Calculated properties

PBE gives Ag6InSn [P4/mmm] (+2% biaxial strain in the (001) plane) a density of states within about 0.2 eV of the Fermi level of 0.295 states/eV per atom.